DFT results

| Crystal | System | Method | Result |
|---|---|---|---|
| β-Si$_{3}$N$_{4}$(0001) surface with 6.0 NH$_{2}$/nm² and 6.0 NH/nm² | reaction N-H* + Al(OiPr)3 → N-Al(OiPr)2* + iPrOH (first ligand exchange), periodic cell with a 1.50 nm² cross section | r2SCAN+rVV10 | H-O distance at the transition state (a bond that the reaction forms) 1.14 Å; Al-N distance at the transition state (a bond that the reaction forms) 1.89 Å; N-H distance at the transition state (a bond that the reaction breaks) 1.44 Å; Al-O distance at the transition state (a bond that the reaction breaks) 1.87 Å; lower bound on the transition state's imaginary frequency 867 cm-1 |
| hydroxylated α-Al$_{2}$O$_{3}$(0001), with 15.3 bridging OH per nm² | reaction OH* + H2O2 → OOH* + H2O (surface group's replacement), periodic cell with a 1.37 nm² cross section | r2SCAN+rVV10 | H-O distance at the transition state (a bond that the reaction forms) 1.05 Å; Al-O distance at the transition state (a bond that the reaction forms) 2.08 Å; O-H distance at the transition state (a bond that the reaction breaks) 1.51 Å; Al-O distance at the transition state (a bond that the reaction breaks, shorter of two) 1.95 Å; Al-O distance at the transition state (a bond that the reaction breaks, longer of two) 2.94 Å |